Simulation summary

r2SCAN meta-GGA predicts that BaSrCuGe₂Si in Fmmm has an electrons per atom (filled shells, Ba 5p) of 6.0, a band centre from the Fermi level (filled shells, Ba 5p) of -13.60 eV, an electrons per atom (filled shells, Cu 3d) of 9.8, a band centre from the Fermi level (filled shells, Cu 3d) of -3.21 eV, an electrons per atom (filled shells, Ge 4s) of 1.5 and a band centre from the Fermi level (filled shells, Ge 4s) of -8.73 eV. r2SCAN meta-GGA gives Ni3Pt2 in P-1 an electrons per atom (filled shells, Ni 3d) of 8.7, a band centre from the Fermi level (filled shells, Ni 3d) of -2.23 eV, an electrons per atom (filled shells, Pt 5d) of 9.0 and a band centre from the Fermi level (filled shells, Pt 5d) of -3.78 eV. r2SCAN meta-GGA predicts that CeCoCd in Cmcm has an electrons per atom (filled shells, Ce 5d) of 2.9, a band centre from the Fermi level (filled shells, Ce 5d) of -2.31 eV, an electrons per atom (filled shells, Ce 4f) of 1.1, a band centre from the Fermi level (filled shells, Ce 4f) of -1.12 eV, an electrons per atom (filled shells, Co 3d) of 7.9 and a band centre from the Fermi level (filled shells, Co 3d) of -1.83 eV. r2SCAN+rVV10 gives SnHPO₃ in Cc an electrons per atom (filled shells, Sn 5s) of 1.7, a band centre from the valence band top (filled shells, Sn 5s) of -3.55 eV, an electrons per atom (filled shells, Sn 5p) of 1.1, a band centre from the valence band top (filled shells, Sn 5p) of -3.51 eV, an electrons per atom (filled shells, H 1s) of 1.1 and a band centre from the valence band top (filled shells, H 1s) of -5.13 eV. r2SCAN+U+rVV10 predicts that Tl₃Co₂Br₈ in P-1 has an electrons per atom (filled shells, Tl 6s) of 1.9, a band centre from the Fermi level (filled shells, Tl 6s) of -3.55 eV, an electrons per atom (filled shells, Tl 6p) of 0.9, an electrons per atom (filled shells, Co 3d) of 7.3, a band centre from the Fermi level (filled shells, Co 3d) of -3.36 eV and an electrons per atom (filled shells, Br 4p) of 5.4. r2SCAN meta-GGA predicts that Ra₂ZrSnO₆ in Fm-3m has an electrons per atom (filled shells, Zr 4d) of 1.9, a band centre from the valence band top (filled shells, Zr 4d) of -2.57 eV, an electrons per atom (filled shells, Sn 5s) of 0.6, a band centre from the valence band top (filled shells, Sn 5s) of -6.09 eV, an electrons per atom (filled shells, Sn 5p) of 0.9 and a band centre from the valence band top (filled shells, Sn 5p) of -3.52 eV. r2SCAN meta-GGA predicts that Au₃Sn₂Sb in C2/c has an electrons per atom (filled shells, Sb 5s) of 1.8, a band centre from the Fermi level (filled shells, Sb 5s) of -9.29 eV, an electrons per atom (filled shells, Sb 5p) of 3.4 and a band centre from the Fermi level (filled shells, Sb 5p) of -3.48 eV. r2SCAN meta-GGA predicts that Eu₃Gd(PO₄)₄ in Cm has an electrons per atom (filled shells, Eu 5d) of 1.1, a band centre from the valence band top (filled shells, Eu 5d) of -3.49 eV, an electrons per atom (filled shells, Eu 4f) of 6.2, a band centre from the valence band top (filled shells, Eu 4f) of -0.79 eV, an electrons per atom (filled shells, Gd 5d) of 1.1 and a band centre from the valence band top (filled shells, Gd 5d) of -3.45 eV. r2SCAN meta-GGA predicts that BaLa₂O₄ in Fd-3m has an electrons per atom (filled shells, Ba 5p) of 5.9, a band centre from the valence band top (filled shells, Ba 5p) of -10.51 eV, an electrons per atom (filled shells, La 5d) of 1.2, a band centre from the valence band top (filled shells, La 5d) of -1.42 eV, an electrons per atom (filled shells, La 4f) of 0.2 and a band centre from the valence band top (filled shells, La 4f) of -0.58 eV. r2SCAN meta-GGA predicts that Ba₃InRu₂O₉ in P6₃/mmc has an electrons per atom (filled shells, Ba 5p) of 5.9, a band centre from the valence band top (filled shells, Ba 5p) of -11.97 eV, an electrons per atom (filled shells, In 5s) of 0.5, a band centre from the valence band top (filled shells, In 5s) of -7.23 eV, an electrons per atom (filled shells, In 5p) of 0.7 and a band centre from the valence band top (filled shells, In 5p) of -5.05 eV. r2SCAN meta-GGA predicts that BaZrIr in P4/nmm has an electrons per atom (filled shells, Ba 5p) of 6.0, a band centre from the Fermi level (filled shells, Ba 5p) of -14.12 eV, an electrons per atom (filled shells, Zr 4d) of 3.1, a band centre from the Fermi level (filled shells, Zr 4d) of -2.41 eV, an electrons per atom (filled shells, Ir 5d) of 8.2 and a band centre from the Fermi level (filled shells, Ir 5d) of -2.78 eV. r2SCAN+rVV10 gives C9H16DyNaO9 in P-1 an electrons per atom (filled shells, Dy 5d) of 1.2, a band centre from the valence band top (filled shells, Dy 5d) of -3.62 eV, an electrons per atom (filled shells, H 1s) of 0.6, a band centre from the valence band top (filled shells, H 1s) of -4.41 eV, an electrons per atom (filled shells, C 2p) of 2.5 and a band centre from the valence band top (filled shells, C 2p) of -4.50 eV. r2SCAN+rVV10 gives SbH₄PO₄F₆ in C2/c an electrons per atom (filled shells, P 3p) of 1.1, a band centre from the valence band top (filled shells, P 3p) of -5.31 eV, an electrons per atom (filled shells, O 2p) of 5.0, a band centre from the valence band top (filled shells, O 2p) of -2.83 eV, an electrons per atom (filled shells, F 2p) of 5.6 and a band centre from the valence band top (filled shells, F 2p) of -2.26 eV. r2SCAN+U predicts that Ba₃Ti₂O₆ in I4/mmm has an electrons per atom (filled shells, Ba 5p) of 5.9, a band centre from the Fermi level (filled shells, Ba 5p) of -13.99 eV, an electrons per atom (filled shells, Ti 3d) of 2.1, a band centre from the Fermi level (filled shells, Ti 3d) of -4.72 eV, an electrons per atom (filled shells, O 2p) of 5.1 and a band centre from the Fermi level (filled shells, O 2p) of -5.28 eV. r2SCAN meta-GGA gives Gd(OH)3 in P63/m an electrons per atom (filled shells, Gd 5d) of 1.1, a band centre from the valence band top (filled shells, Gd 5d) of -2.82 eV, an electrons per atom (filled shells, Gd 4f) of 7.1, a band centre from the valence band top (filled shells, Gd 4f) of -2.11 eV, an electrons per atom (filled shells, O 2p) of 4.9 and a band centre from the valence band top (filled shells, O 2p) of -2.49 eV. r2SCAN meta-GGA predicts that Y₂AuGe₂ in P4/mbm has an electrons per atom (filled shells, Ge 4p) of 3.0 and a band centre from the Fermi level (filled shells, Ge 4p) of -2.99 eV. r2SCAN+U predicts that Mo2(PO4)3 in P1 has an electrons per atom (filled shells, Mo 4d) of 3.6, a band centre from the valence band top (filled shells, Mo 4d) of -4.74 eV, an electrons per atom (filled shells, P 3p) of 1.0, a band centre from the valence band top (filled shells, P 3p) of -6.59 eV, an electrons per atom (filled shells, O 2p) of 5.0 and a band centre from the valence band top (filled shells, O 2p) of -4.40 eV. r2SCAN meta-GGA gives YPd₁₂B₄ in Im-3 an electrons per atom (filled shells, Y 4d) of 1.9, a band centre from the Fermi level (filled shells, Y 4d) of -3.19 eV, an electrons per atom (filled shells, Pd 4d) of 9.2, a band centre from the Fermi level (filled shells, Pd 4d) of -3.03 eV, an electrons per atom (filled shells, B 2p) of 2.3 and a band centre from the Fermi level (filled shells, B 2p) of -4.55 eV. r2SCAN meta-GGA gives MgAg₃ZnGa in P2₁/m an electrons per atom (filled shells, Ga 4p) of 2.7 and a band centre from the Fermi level (filled shells, Ga 4p) of -3.72 eV. r2SCAN meta-GGA predicts that Sc10Ge3As3 in P-62m has an electrons per atom (filled shells, As 4s) of 1.6, a band centre from the Fermi level (filled shells, As 4s) of -11.81 eV, an electrons per atom (filled shells, As 4p) of 4.0 and a band centre from the Fermi level (filled shells, As 4p) of -3.80 eV. r2SCAN meta-GGA predicts that V₆AlSb in Amm2 has an electrons per atom (filled shells, V 3d) of 4.0, a band centre from the Fermi level (filled shells, V 3d) of -1.62 eV, an electrons per atom (filled shells, Al 3p) of 2.6, a band centre from the Fermi level (filled shells, Al 3p) of -2.79 eV, an electrons per atom (filled shells, Sb 5s) of 1.5 and a band centre from the Fermi level (filled shells, Sb 5s) of -11.10 eV. r2SCAN meta-GGA predicts that Mg8In2Sn in C2/m has an electrons per atom (filled shells, In 5s) of 1.6, a band centre from the Fermi level (filled shells, In 5s) of -5.54 eV, an electrons per atom (filled shells, In 5p) of 3.3, a band centre from the Fermi level (filled shells, In 5p) of -2.76 eV, an electrons per atom (filled shells, Sn 5s) of 1.8 and a band centre from the Fermi level (filled shells, Sn 5s) of -7.54 eV. r2SCAN meta-GGA predicts that Tb₈CoGa₃ in P6₃mc has an electrons per atom (filled shells, Ga 4p) of 2.5 and a band centre from the valence band top (filled shells, Ga 4p) of -1.77 eV. r2SCAN meta-GGA gives Zr₃Ni₂Cu₄ in P-62m an electrons per atom (filled shells, Zr 4d) of 3.2, a band centre from the Fermi level (filled shells, Zr 4d) of -2.40 eV, an electrons per atom (filled shells, Ni 3d) of 8.8, a band centre from the Fermi level (filled shells, Ni 3d) of -2.39 eV, an electrons per atom (filled shells, Cu 3d) of 9.7 and a band centre from the Fermi level (filled shells, Cu 3d) of -3.26 eV. r2SCAN+rVV10 gives C₁₃H₁₁NSSe in P-1 an electrons per atom (filled shells, C 2p) of 2.8, a band centre from the valence band top (filled shells, C 2p) of -5.02 eV, an electrons per atom (filled shells, H 1s) of 0.6, a band centre from the valence band top (filled shells, H 1s) of -6.14 eV, an electrons per atom (filled shells, N 2p) of 3.4 and a band centre from the valence band top (filled shells, N 2p) of -3.90 eV. r2SCAN meta-GGA predicts that Na₃CmF₈ in I4/mmm has an electrons per atom (filled shells, Cm 6d) of 1.2, a band centre from the Fermi level (filled shells, Cm 6d) of -3.00 eV, an electrons per atom (filled shells, Cm 5f) of 6.5, a band centre from the Fermi level (filled shells, Cm 5f) of -1.94 eV, an electrons per atom (filled shells, F 2p) of 5.5 and a band centre from the Fermi level (filled shells, F 2p) of -1.85 eV. r2SCAN+rVV10 gives NpTe₂ in P4/nmm an electrons per atom (filled shells, Np 6d) of 2.1, an electrons per atom (filled shells, Np 5f) of 4.2, a band centre from the Fermi level (filled shells, Np 5f) of -1.25 eV, an electrons per atom (filled shells, Te 5s) of 1.7, a band centre from the Fermi level (filled shells, Te 5s) of -11.61 eV and an electrons per atom (filled shells, Te 5p) of 4.2. r2SCAN meta-GGA predicts that V₅Cr₄Ga in P4/mmm has an electrons per atom (filled shells, Ga 4p) of 2.6 and a band centre from the Fermi level (filled shells, Ga 4p) of -3.31 eV. r2SCAN+rVV10 predicts that C₁₆H₆Cl₂N₄ in P2₁/c has an electrons per atom (filled shells, Cl 3p) of 5.0 and a band centre from the valence band top (filled shells, Cl 3p) of -3.16 eV. r2SCAN meta-GGA predicts that Fe₄Ir₂GaSi in P-4m2 has an electrons per atom (filled shells, Ga 4p) of 2.7, a band centre from the Fermi level (filled shells, Ga 4p) of -4.43 eV, an electrons per atom (filled shells, Si 3p) of 3.0 and a band centre from the Fermi level (filled shells, Si 3p) of -5.15 eV. r2SCAN meta-GGA gives Ba₂SrIr₃O₁₂ in Cm an electrons per atom (filled shells, Ba 5p) of 5.9, a band centre from the Fermi level (filled shells, Ba 5p) of -11.64 eV, an electrons per atom (filled shells, Ir 5d) of 6.1, a band centre from the Fermi level (filled shells, Ir 5d) of -4.92 eV, an electrons per atom (filled shells, O 2p) of 4.9 and a band centre from the Fermi level (filled shells, O 2p) of -3.50 eV. r2SCAN meta-GGA predicts that HfAuGa₂ in P4/mmm has an electrons per atom (filled shells, Hf 5d) of 3.3, a band centre from the Fermi level (filled shells, Hf 5d) of -2.71 eV, an electrons per atom (filled shells, Au 5d) of 9.5, a band centre from the Fermi level (filled shells, Au 5d) of -5.31 eV, an electrons per atom (filled shells, Ga 4s) of 1.1 and a band centre from the Fermi level (filled shells, Ga 4s) of -6.75 eV.